Relaxed structures from a DFT study of the Σ9 (114) twin boundary in B20 CoSi

They can include metastable forms and reference structures, such as a clean host or a free molecule. Learned potentials proposed many of the starting structures, and made any amorphous part.

The cleaved cell (96 Co and 96 Si atoms, net moment 19.9 μB), relaxed in r2SCAN:
192
Lattice="6.1976 0 0 0 13.1471 0 0 0 38.3507" pbc="T T F"
Si 4.58 7.608 6.845
Co 5.26 0.424 7.078
Si 0.59 2.264 7.24
Co 0.469 6.773 7.185
Co 6.05 9.323 7.24
Si 2.025 8.444 7.329
Si 1.141 12.625 7.363
Co 2.666 1.242 7.74
Si 1.34 4.73 7.76
Co 3.48 3.834 8.094
Co 2.002 10.597 8.097
Si 3.571 12.347 8.074
Si 5.105 5.482 8.212
Co 2.926 6.491 8.159
Si 4.123 9.811 8.236
Si 4.576 1.837 8.733
Co 5.764 11.534 8.669
Co 5.114 7.675 9.115
Co 0.494 0.905 9.202
Co 5.993 3.549 9.178
Si 2.006 2.6 9.423
Si 1.049 6.88 9.408
Si 0.458 9.508 9.371
Co 2.718 8.645 9.722
Si 1.431 12 9.906
Co 2.009 4.8 10.067
Co 3.567 11.154 10.135
Co 2.89 0.6 10.271
Si 4.129 3.971 10.387
Si 3.573 6.583 10.362
Si 5.1 12.829 10.459
Co 5.773 5.706 10.743
Si 4.554 9.068 10.956
Co 5.076 1.873 11.079
Co 0.479 8.202 11.236
Co 5.984 10.842 11.247
Si 0.452 3.682 11.387
Si 1.024 1.043 11.484
Si 2.02 9.884 11.533
Co 2.68 2.797 11.745
Si 1.435 6.15 11.991
Co 2.024 12.077 12.141
Co 3.55 5.271 12.234
Co 2.925 7.894 12.291
Si 3.573 0.764 12.449
Si 4.154 11.279 12.52
Si 5.112 6.97 12.565
Co 5.769 13.015 12.814
Si 4.521 3.224 13.014
Co 5.127 9.186 13.193
Co 0.445 2.361 13.271
Co 6.005 4.975 13.304
Si 1.062 8.348 13.545
Si 0.468 10.998 13.473
Si 1.993 4.042 13.583
Co 2.673 10.104 13.833
Si 1.425 0.306 14.07
Co 2.024 6.261 14.234
Co 2.899 2.041 14.34
Co 3.565 12.589 14.324
Si 3.58 8.083 14.503
Si 4.142 5.419 14.551
Si 5.088 1.12 14.655
Co 5.777 7.181 14.872
Si 4.547 10.55 15.099
Co 5.057 3.308 15.257
Co 0.5 9.694 15.338
Co 5.992 12.3 15.425
Si 0.425 5.122 15.491
Si 1.002 2.437 15.623
Si 2.038 11.367 15.675
Co 2.638 4.186 15.839
Si 1.46 7.679 16.144
Co 1.985 0.4 16.293
Co 3.599 6.767 16.377
Co 2.99 9.386 16.439
Si 3.47 2.182 16.593
Si 5.183 8.481 16.679
Si 4.141 12.743 16.757
Co 5.734 1.303 17.036
Si 4.484 4.719 17.152
Co 0.365 3.796 17.335
Si 1.984 5.553 17.416
Co 6.067 6.457 17.413
Co 5.161 10.629 17.371
Si 0.479 12.379 17.621
Si 1.159 9.844 17.685
Co 2.626 11.601 17.966
Co 2.075 7.691 18.496
Co 3.397 0.973 18.583
Si 4.934 2.761 18.59
Co 2.77 3.686 18.576
Si 4.194 7.14 18.605
Si 1.198 1.9 18.712
Si 3.573 9.706 18.777
Co 5.943 8.736 19.003
Si 1.641 5.588 19.666
Si 5.757 10.99 19.707
Co 1.144 12.829 19.678
Si 5.177 0.431 19.91
Co 0.28 3.795 19.926
Co 5.691 6.331 19.951
Si 4.155 4.73 20.113
Co 3.555 11.821 20.246
Co 4.197 2.513 20.7
Si 4.695 8.414 20.737
Co 2.638 9.321 20.808
Si 2.694 0.725 20.924
Co 3.223 6.698 20.869
Si 1.066 7.705 20.9
Si 2.092 3.327 21.066
Co 0.435 1.562 21.304
Si 1.68 11.345 21.454
Co 5.736 12.232 21.718
Co 1.06 5.466 21.828
Co 0.164 9.633 21.771
Si 5.726 3.614 22.052
Si 4.168 10.553 22.102
Si 5.112 6.267 22.165
Co 3.516 4.517 22.417
Si 4.781 1.145 22.567
Co 2.646 2.007 22.852
Co 4.154 8.348 22.864
Co 3.323 12.543 22.856
Si 1.103 0.321 23.125
Si 2.601 6.553 23.095
Si 2.015 9.195 23.105
Co 0.417 7.455 23.45
Si 1.661 4.062 23.656
Co 1.079 11.281 23.743
Co 0.187 2.306 23.913
Co 5.722 4.938 23.925
Si 5.742 9.483 24.065
Si 5.158 12.096 24.125
Si 4.18 3.245 24.221
Co 3.526 10.364 24.435
Si 4.76 7.002 24.705
Co 4.182 1.034 24.812
Co 3.284 5.249 24.984
Co 2.617 7.875 24.953
Si 2.625 12.38 25.086
Si 2.052 1.867 25.171
Si 1.078 6.184 25.262
Co 0.431 0.124 25.458
Si 1.656 9.924 25.691
Co 1.085 3.965 25.878
Co 5.734 10.783 25.946
Co 0.177 8.174 26.031
Si 5.732 2.142 26.125
Si 5.156 4.804 26.227
Si 4.184 9.103 26.279
Co 3.539 3.046 26.516
Si 4.748 12.829 26.705
Co 4.191 6.909 26.937
Co 2.609 0.548 26.976
Co 3.273 11.076 27.013
Si 2.643 5.074 27.167
Si 2.046 7.754 27.28
Si 1.075 12.026 27.309
Co 0.45 5.99 27.581
Si 1.663 2.587 27.763
Co 5.72 3.436 28.002
Co 1.085 9.849 27.962
Co 0.168 0.853 28.077
Si 5.742 8.003 28.275
Si 5.142 10.645 28.292
Si 4.16 1.785 28.353
Co 3.542 8.857 28.605
Si 4.795 5.525 28.802
Co 4.182 12.749 28.923
Co 2.654 6.378 29.023
Co 3.296 3.801 29.054
Si 2.652 10.907 29.208
Si 1.103 4.683 29.339
Si 1.986 0.43 29.416
Co 0.355 11.87 29.658
Co 1.049 2.501 29.973
Si 1.7 8.422 30.04
Co 5.776 9.349 30.093
Co 0.229 6.68 30.196
Si 5.633 0.759 30.33
Co 3.521 1.61 30.542
Si 5.102 3.224 30.525
Si 4.254 7.658 30.619
Si 4.761 11.369 30.929
Co 4.248 5.394 30.953
Co 3.306 9.653 31.049
Co 2.704 12.157 30.981
Si 2.629 3.595 31.3
Si 1.215 10.473 31.326
Si 2.146 6.084 31.394
Co 0.445 4.571 31.506
